Calculated properties

derived from the RPA on formation and cohesion (on r2SCAN's orbitals) gives Ni3Zn in I4/mmm a compound formation energy per zinc atom in the random phase approximation of -0.68 eV.